Relaxed structures from a DFT study of Mg on Ga's site at the Sb core of the 30° Shockley partial in GaSb (F-43m)

They can include metastable forms and reference structures, such as a clean host or a free molecule. Learned potentials proposed many of the starting structures, and made any amorphous part.

The defect in the dipole's cell (Ga287MgSb288, charge +1), relaxed in r2SCAN:
576
Lattice="23.1983 -21.2788 1.0439 21.9976 21.2788 -0.9209 0 0 17.3492" pbc="T T T"
Sb 13.516 10.193 -0.397
Ga 16.041 11.058 -0.256
Ga 31.075 11.068 -0.312
Sb 18.597 6.634 -0.203
Sb 26.125 6.624 -0.168
Ga 21.106 7.507 -0.17
Ga 28.622 7.504 -0.223
Sb 21.081 10.167 -0.184
Sb 28.59 10.156 -0.23
Ga 23.587 11.045 -0.179
Sb 16.07 13.723 -0.224
Ga 18.591 14.597 -0.152
Ga 26.09 14.589 -0.171
Ga 18.65 3.974 -0.131
Ga 26.197 3.97 -0.106
Sb 23.59 13.704 -0.14
Sb 26.122 17.247 -0.09
Sb 18.66 17.257 -0.059
Ga 16.458 0.419 0.026
Ga 21.181 18.154 -0.035
Sb 14.039 -0.494 0.137
Ga 23.826 0.429 0.055
Sb 19 -3.987 0.235
Ga 14.049 -3.131 0.295
Ga 29.068 -3.094 0.266
Sb 31.693 -7.496 0.432
Sb 34.228 -3.876 0.434
Ga 11.613 -6.815 0.507
Ga 34.211 -6.563 0.533
Sb 11.633 -4.205 0.519
Sb 9.081 -7.58 0.641
Ga 6.61 -3.119 0.771
Ga 36.773 -3.039 0.928
Sb 6.629 -0.442 0.917
Ga 4.199 0.485 1.034
Sb 44.598 -0.457 1.181
Ga 42.122 0.445 1.253
Sb 4.566 3.123 1.3
Sb 36.937 -0.395 1.417
Ga 7.127 3.984 1.373
Sb 7.182 6.649 1.476
Ga 37.319 4.054 1.626
Sb 12.3 3.166 1.741
Sb 37.358 6.693 1.667
Ga 9.717 7.51 1.685
Ga 12.255 11.099 1.748
Sb 34.834 3.216 1.83
Ga 32.362 7.565 1.802
Sb 32.341 10.203 1.828
Ga 14.817 4.004 1.918
Sb 29.886 6.635 1.936
Sb 14.819 6.662 1.851
Ga 17.33 7.531 1.949
Sb 17.313 10.189 1.927
Ga 27.332 11.03 1.947
Ga 29.948 3.979 2.007
Sb 22.364 6.621 2.009
Ga 24.865 7.499 2.001
Sb 24.834 10.154 1.988
Ga 19.826 11.058 1.982
Sb 19.841 13.718 2.022
Sb 27.322 13.68 1.98
Ga 22.35 14.599 2.039
Sb 10.354 -0.684 2.051
Sb 32.523 -0.436 2.132
Sb 19.929 3.086 2.061
Sb 27.461 3.089 2.065
Ga 22.43 3.965 2.075
Sb 22.404 17.257 2.131
Ga 24.911 18.154 2.105
Sb 25.133 -0.453 2.212
Ga 20.077 0.433 2.245
Ga 27.625 0.435 2.169
Ga 22.767 -17.266 2.347
Sb 17.589 -0.448 2.291
Mg 12.788 0.532 2.346
Sb 20.265 -18.168 2.386
Sb 22.839 -14.61 2.435
Ga 25.35 -13.725 2.441
Ga 22.834 -6.641 2.445
Sb 22.771 -3.985 2.374
Ga 17.744 -3.101 2.403
Ga 25.274 -3.107 2.377
Ga 17.853 -13.711 2.501
Sb 17.858 -11.062 2.529
Sb 25.374 -11.065 2.476
Ga 20.356 -10.177 2.479
Ga 27.889 -10.185 2.52
Sb 20.332 -7.523 2.462
Sb 27.881 -7.525 2.495
Ga 15.315 -6.653 2.544
Sb 15.262 -4.002 2.495
Sb 30.354 -3.976 2.478
Ga 32.864 -3.053 2.531
Ga 30.395 -6.635 2.575
Ga 10.311 -3.256 2.614
Sb 32.939 -11.088 2.681
Ga 12.851 -10.219 2.667
Sb 12.835 -7.579 2.699
Sb 35.476 -7.499 2.737
Ga 34.811 0.705 2.669
Ga 7.815 -6.725 2.826
Sb 7.829 -4.089 2.886
Ga 38.008 -6.655 2.978
Ga 8.105 0.412 2.979
Sb 38.065 -3.992 3.071
Ga 40.612 -3.128 3.161
Sb 3.051 -0.456 3.216
Ga 0.579 0.455 3.288
Sb 40.889 -0.473 3.405
Ga 38.421 0.393 3.517
Sb 8.432 3.045 3.518
Sb 38.541 3.084 3.74
Ga 10.995 3.913 3.878
Sb 10.981 6.599 3.898
Ga 36.114 7.558 3.854
Sb 13.514 10.183 3.946
Ga 33.629 4.169 3.99
Sb 33.591 6.776 3.984
Ga 13.509 7.502 3.995
Ga 31.092 11.053 4.023
Sb 16.116 3.07 4.133
Sb 18.587 6.622 4.133
Ga 28.631 7.515 4.111
Sb 28.595 10.166 4.106
Ga 16.035 11.061 4.084
Sb 16.058 13.729 4.12
Sb 31.209 3.091 4.159
Ga 18.631 3.957 4.203
Ga 26.199 3.968 4.229
Sb 26.136 6.624 4.166
Ga 21.097 7.501 4.17
Sb 21.08 10.163 4.152
Ga 23.586 11.045 4.16
Sb 23.599 13.706 4.196
Ga 18.58 14.596 4.193
Ga 26.103 14.593 4.166
Sb 26.156 17.253 4.245
Ga 31.28 0.409 4.311
Sb 23.707 3.086 4.253
Sb 18.639 17.257 4.294
Ga 21.158 18.152 4.311
Sb 21.392 -0.45 4.396
Sb 28.809 -0.453 4.392
Ga 23.877 0.433 4.372
Sb 24.001 -18.16 4.511
Ga 26.524 -17.261 4.52
Ga 21.508 -3.105 4.534
Ga 16.277 0.413 4.463
Ga 19.022 -17.273 4.571
Sb 26.601 -14.603 4.614
Ga 21.588 -13.725 4.611
Sb 21.605 -11.066 4.645
Ga 24.111 -10.183 4.641
Sb 24.093 -7.526 4.622
Ga 19.077 -6.646 4.634
Ga 26.603 -6.649 4.648
Sb 19.016 -3.992 4.566
Sb 26.546 -3.993 4.569
Ga 29.053 -3.099 4.61
Sb 19.089 -14.616 4.652
Ga 29.126 -13.723 4.677
Sb 29.16 -11.058 4.702
Ga 16.609 -10.184 4.707
Sb 16.584 -7.536 4.697
Ga 14.033 -3.159 4.703
Sb 13.817 -0.551 4.652
Sb 14.121 -11.087 4.802
Ga 31.683 -10.171 4.823
Sb 31.698 -7.495 4.768
Sb 34.248 -3.878 4.767
Ga 11.547 -6.647 4.853
Ga 34.22 -6.564 4.867
Sb 11.524 -3.984 4.856
Sb 9.071 -7.579 4.977
Ga 6.669 -3.147 5.1
Ga 36.816 -3.082 5.245
Sb 6.908 -0.48 5.206
Ga 34.898 0.699 5.182
Ga 4.417 0.454 5.338
Sb 44.51 -0.458 5.554
Ga 42.031 0.447 5.641
Sb 4.598 3.113 5.627
Sb 37.183 -0.465 5.7
Ga 7.147 3.977 5.674
Sb 7.193 6.645 5.8
Ga 37.345 4.059 5.921
Sb 37.367 6.695 6.001
Ga 9.718 7.52 6.022
Sb 34.875 3.196 6.081
Ga 12.254 11.102 6.086
Sb 12.316 3.001 6.159
Sb 14.79 6.611 6.194
Ga 32.354 7.572 6.187
Sb 32.339 10.208 6.187
Ga 14.834 3.938 6.276
Ga 29.938 3.984 6.306
Sb 22.37 6.624 6.343
Sb 29.879 6.639 6.276
Ga 17.309 7.499 6.285
Ga 24.872 7.501 6.333
Sb 17.302 10.165 6.261
Sb 24.838 10.157 6.324
Ga 19.818 11.042 6.317
Ga 27.337 11.032 6.286
Sb 27.326 13.684 6.324
Sb 32.747 -0.38 6.413
Sb 19.935 3.088 6.391
Sb 27.454 3.089 6.405
Ga 22.436 3.968 6.409
Sb 19.841 13.704 6.354
Ga 22.35 14.592 6.371
Ga 24.918 18.156 6.429
Sb 22.411 17.253 6.457
Sb 17.668 -0.459 6.574
Sb 25.097 -0.456 6.577
Ga 20.139 0.438 6.55
Ga 27.575 0.435 6.55
Sb 20.249 -18.167 6.729
Ga 22.757 -17.265 6.688
Sb 22.769 -3.988 6.716
Ga 17.761 -3.113 6.731
Ga 25.27 -3.109 6.717
Sb 22.833 -14.608 6.774
Ga 17.859 -13.707 6.833
Ga 25.344 -13.717 6.78
Sb 25.375 -11.058 6.813
Ga 20.357 -10.177 6.82
Sb 20.33 -7.524 6.806
Sb 27.891 -7.514 6.83
Ga 22.831 -6.644 6.786
Sb 15.293 -4.051 6.839
Sb 30.378 -3.954 6.809
Ga 12.613 0.398 6.808
Sb 17.859 -11.059 6.869
Ga 27.892 -10.177 6.859
Ga 15.333 -6.693 6.885
Ga 30.409 -6.62 6.909
Ga 32.893 -3.016 6.853
Sb 32.939 -11.083 7.022
Ga 12.851 -10.226 6.969
Sb 12.839 -7.588 6.963
Sb 35.471 -7.497 7.079
Ga 10.317 -3.26 7.137
Ga 7.821 -6.723 7.169
Ga 38 -6.651 7.33
Sb 7.822 -4.083 7.259
Sb 38.045 -3.986 7.44
Ga 40.586 -3.116 7.513
Sb 3.104 -0.451 7.478
Ga 7.953 0.473 7.489
Ga 0.63 0.458 7.566
Sb 10.309 -0.668 7.759
Sb 40.766 -0.453 7.802
Sb 8.396 3.09 7.874
Ga 38.277 0.481 7.954
Sb 38.511 3.14 8.092
Ga 10.985 3.887 8.245
Sb 10.982 6.579 8.223
Ga 36.112 7.562 8.189
Ga 33.644 4.008 8.303
Sb 33.627 6.664 8.31
Ga 13.505 7.497 8.332
Sb 13.513 10.178 8.28
Sb 28.591 10.157 8.445
Ga 16.037 11.049 8.419
Ga 31.076 11.066 8.363
Sb 16.163 3.082 8.485
Sb 31.176 3.12 8.485
Ga 18.664 3.976 8.542
Sb 18.597 6.634 8.469
Sb 26.126 6.625 8.507
Ga 21.107 7.508 8.505
Ga 28.622 7.504 8.452
Sb 21.081 10.166 8.491
Ga 23.587 11.045 8.497
Sb 16.067 13.716 8.451
Sb 23.591 13.704 8.535
Ga 18.589 14.593 8.523
Ga 26.092 14.589 8.504
Ga 31.408 0.478 8.555
Sb 23.703 3.085 8.592
Ga 26.197 3.971 8.567
Sb 26.122 17.246 8.585
Sb 18.658 17.254 8.617
Ga 21.179 18.152 8.641
Sb 28.916 -0.443 8.687
Ga 16.471 0.444 8.74
Ga 23.838 0.431 8.731
Sb 24.012 -18.16 8.839
Ga 26.534 -17.263 8.844
Sb 21.353 -0.452 8.756
Ga 19.017 -17.271 8.916
Sb 26.604 -14.605 8.942
Sb 19.01 -3.992 8.911
Sb 26.558 -3.984 8.902
Ga 21.503 -3.106 8.875
Ga 29.068 -3.092 8.939
Sb 14.029 -0.484 8.879
Sb 19.084 -14.614 8.992
Ga 21.585 -13.725 8.951
Ga 29.131 -13.735 9.006
Sb 21.609 -11.067 8.982
Sb 29.16 -11.066 9.037
Ga 24.114 -10.181 8.979
Sb 24.102 -7.523 8.958
Ga 19.068 -6.648 8.976
Ga 26.612 -6.642 8.983
Ga 14.045 -3.149 8.997
Sb 14.099 -11.068 9.14
Ga 16.601 -10.199 9.052
Sb 16.578 -7.551 9.051
Sb 31.691 -7.495 9.109
Sb 34.227 -3.877 9.108
Ga 31.68 -10.172 9.162
Ga 11.614 -6.826 9.181
Ga 34.21 -6.563 9.208
Sb 11.63 -4.213 9.189
Sb 9.081 -7.58 9.315
Ga 6.613 -3.128 9.443
Ga 36.772 -3.039 9.603
Sb 6.656 -0.45 9.601
Ga 4.219 0.482 9.716
Sb 44.596 -0.459 9.857
Ga 42.12 0.445 9.928
Sb 4.57 3.123 9.975
Ga 7.129 3.988 10.039
Sb 36.935 -0.395 10.091
Sb 7.181 6.651 10.148
Ga 37.318 4.053 10.301
Sb 37.358 6.691 10.342
Ga 9.72 7.498 10.357
Ga 12.254 11.096 10.422
Sb 12.355 3.042 10.494
Sb 34.834 3.216 10.505
Sb 14.805 6.631 10.529
Ga 32.362 7.565 10.477
Sb 32.343 10.204 10.503
Ga 14.863 3.968 10.615
Sb 29.887 6.636 10.611
Ga 17.322 7.511 10.624
Sb 17.306 10.174 10.602
Ga 27.339 11.038 10.622
Sb 10.37 -0.675 10.686
Sb 19.938 3.09 10.737
Sb 27.462 3.09 10.739
Ga 22.439 3.968 10.75
Ga 29.948 3.98 10.681
Sb 22.369 6.625 10.684
Ga 24.87 7.503 10.676
Sb 24.839 10.159 10.662
Ga 19.821 11.05 10.656
Sb 19.838 13.711 10.696
Sb 27.332 13.691 10.655
Ga 22.348 14.595 10.713
Sb 32.521 -0.435 10.806
Ga 27.633 0.436 10.843
Sb 22.403 17.255 10.805
Ga 24.91 18.153 10.78
Sb 25.145 -0.453 10.886
Ga 20.101 0.439 10.922
Ga 22.767 -17.266 11.021
Sb 22.779 -3.988 11.05
Sb 17.616 -0.45 10.971
Ga 12.739 0.438 10.968
Sb 20.264 -18.168 11.061
Sb 22.837 -14.61 11.109
Ga 25.347 -13.724 11.115
Sb 25.372 -11.065 11.15
Sb 20.338 -7.527 11.138
Ga 22.839 -6.644 11.119
Ga 17.758 -3.106 11.078
Ga 25.28 -3.107 11.052
Ga 17.855 -13.718 11.176
Sb 17.863 -11.071 11.206
Ga 20.359 -10.181 11.154
Ga 27.887 -10.184 11.193
Sb 27.88 -7.524 11.168
Ga 15.32 -6.666 11.223
Ga 30.392 -6.629 11.248
Sb 15.276 -4.012 11.175
Sb 30.353 -3.972 11.151
Ga 32.863 -3.052 11.205
Ga 12.853 -10.221 11.342
Ga 10.344 -3.263 11.297
Ga 34.81 0.704 11.344
Sb 32.94 -11.097 11.354
Sb 12.837 -7.58 11.375
Sb 35.475 -7.502 11.411
Ga 7.828 -6.711 11.501
Sb 7.844 -4.068 11.56
Ga 38.007 -6.657 11.652
Sb 38.064 -3.994 11.746
Ga 8.111 0.454 11.666
Ga 40.61 -3.129 11.836
Sb 3.053 -0.457 11.89
Ga 0.58 0.456 11.96
Sb 40.886 -0.474 12.079
Ga 38.418 0.393 12.19
Sb 8.433 3.072 12.198
Sb 38.54 3.083 12.415
Ga 36.114 7.557 12.529
Ga 11.005 3.881 12.594
Sb 10.99 6.577 12.559
Sb 13.514 10.179 12.619
Ga 33.628 4.169 12.665
Sb 33.592 6.776 12.658
Ga 13.51 7.498 12.672
Ga 31.095 11.058 12.697
Sb 16.144 3.087 12.831
Sb 31.209 3.091 12.834
Sb 18.592 6.628 12.81
Sb 26.139 6.627 12.841
Ga 21.102 7.506 12.844
Ga 28.634 7.518 12.785
Sb 21.082 10.166 12.827
Sb 28.598 10.17 12.781
Ga 23.589 11.048 12.834
Ga 16.035 11.058 12.758
Sb 16.057 13.727 12.793
Ga 26.108 14.596 12.841
Sb 23.712 3.088 12.929
Ga 18.658 3.968 12.886
Ga 26.203 3.971 12.904
Sb 23.603 13.709 12.87
Ga 18.58 14.595 12.867
Sb 26.161 17.257 12.919
Ga 23.892 0.435 13.045
Ga 31.281 0.41 12.987
Sb 18.639 17.255 12.968
Ga 21.157 18.151 12.985
Sb 21.412 -0.452 13.067
Sb 28.81 -0.452 13.069
Ga 16.289 0.439 13.107
Sb 24.001 -18.159 13.185
Ga 19.022 -17.275 13.246
Ga 26.523 -17.259 13.194
Sb 19.025 -3.996 13.242
Sb 26.548 -3.993 13.245
Ga 21.515 -3.106 13.207
Sb 13.784 -0.471 13.238
Sb 19.089 -14.618 13.329
Sb 26.598 -14.602 13.287
Ga 21.588 -13.725 13.286
Ga 29.122 -13.721 13.349
Sb 21.606 -11.067 13.321
Ga 24.112 -10.184 13.316
Sb 24.095 -7.526 13.299
Ga 19.084 -6.649 13.307
Ga 26.605 -6.649 13.324
Ga 14.014 -3.122 13.336
Ga 29.054 -3.097 13.286
Sb 29.158 -11.055 13.374
Ga 16.612 -10.192 13.381
Sb 16.593 -7.546 13.37
Sb 31.697 -7.489 13.437
Sb 34.247 -3.876 13.441
Sb 14.122 -11.088 13.477
Ga 31.68 -10.163 13.487
Ga 11.552 -6.646 13.529
Ga 34.219 -6.562 13.539
Sb 11.524 -3.978 13.548
Sb 9.075 -7.572 13.654
Ga 6.675 -3.139 13.778
Ga 36.815 -3.081 13.919
Sb 6.92 -0.472 13.887
Ga 34.898 0.699 13.857
Ga 4.421 0.456 14.008
Sb 44.506 -0.459 14.224
Ga 42.028 0.448 14.313
Sb 4.595 3.115 14.301
Sb 37.182 -0.465 14.375
Ga 7.139 3.986 14.363
Sb 7.191 6.654 14.47
Ga 37.345 4.059 14.596
Sb 37.368 6.695 14.676
Ga 9.714 7.538 14.67
Sb 34.875 3.197 14.756
Ga 12.255 11.107 14.756
Sb 12.31 3.022 14.86
Sb 14.792 6.616 14.872
Ga 32.355 7.574 14.861
Sb 17.303 10.167 14.936
Sb 32.34 10.21 14.862
Ga 14.837 3.944 14.966
Ga 29.939 3.985 14.981
Sb 22.372 6.626 15.018
Sb 29.879 6.64 14.95
Ga 17.311 7.502 14.963
Ga 24.873 7.503 15.008
Sb 24.838 10.158 14.998
Ga 19.819 11.044 14.992
Ga 27.338 11.034 14.961
Sb 19.842 13.705 15.028
Sb 27.327 13.685 14.999
Ga 22.351 14.593 15.045
Sb 32.748 -0.38 15.089
Sb 19.943 3.091 15.074
Sb 27.455 3.09 15.081
Ga 22.441 3.97 15.086
Sb 22.412 17.253 15.13
Ga 24.918 18.158 15.103
Sb 17.673 -0.457 15.219
Ga 20.142 0.439 15.204
Ga 27.576 0.435 15.228
Sb 25.098 -0.456 15.255
Sb 20.249 -18.167 15.404
Ga 22.756 -17.264 15.363
Sb 22.833 -14.608 15.449
Sb 22.77 -3.988 15.393
Ga 17.757 -3.111 15.397
Ga 25.271 -3.109 15.393
Ga 17.86 -13.708 15.509
Ga 25.344 -13.716 15.456
Sb 17.86 -11.059 15.546
Sb 25.375 -11.057 15.488
Ga 20.358 -10.177 15.495
Ga 27.893 -10.177 15.534
Sb 20.331 -7.523 15.483
Sb 27.891 -7.514 15.506
Ga 15.331 -6.678 15.537
Ga 22.832 -6.644 15.462
Sb 15.283 -4.031 15.482
Sb 30.378 -3.954 15.484
Ga 32.894 -3.016 15.527
Ga 12.582 0.411 15.468
Ga 12.851 -10.222 15.643
Sb 12.842 -7.583 15.64
Ga 30.409 -6.62 15.582
Sb 32.937 -11.07 15.678
Sb 35.472 -7.493 15.751
Ga 7.821 -6.72 15.846
Ga 10.31 -3.244 15.828
Sb 7.821 -4.081 15.937
Ga 38.001 -6.649 16.003
Sb 38.046 -3.984 16.113
Sb 3.097 -0.449 16.144
Ga 40.587 -3.115 16.187
Ga 0.624 0.46 16.234
Ga 7.955 0.484 16.173
Sb 10.294 -0.665 16.469
Sb 40.767 -0.452 16.476
Ga 38.278 0.481 16.628
Sb 8.395 3.106 16.55
Sb 38.512 3.14 16.766
Ga 10.964 3.983 16.906
Sb 10.968 6.645 16.87
Ga 36.112 7.565 16.863
Ga 33.644 4.009 16.977
Sb 33.627 6.665 16.984
Ga 13.507 7.516 17.006
Ga 31.407 0.477 17.232
Sb 16.153 3.072 17.168
Sb 31.177 3.12 17.16
Sb 23.703 3.084 17.27
Sb 21.337 -0.45 17.426
Sb 28.914 -0.444 17.365
Sb 24.011 -18.159 17.513
Ga 26.533 -17.261 17.52
Ga 21.495 -3.104 17.546
Ga 19.018 -17.27 17.592
Sb 26.605 -14.604 17.616
Ga 21.586 -13.724 17.627
Sb 24.101 -7.522 17.635
Ga 19.063 -6.642 17.648
Sb 26.557 -3.984 17.579
Sb 19.084 -14.612 17.668
Ga 29.133 -13.734 17.683
Sb 21.609 -11.066 17.659
Sb 29.161 -11.065 17.712
Ga 16.597 -10.187 17.722
Ga 24.115 -10.181 17.655
Sb 16.569 -7.535 17.716
Ga 26.612 -6.642 17.658
Sb 14.098 -11.066 17.814
Ga 31.682 -10.174 17.832
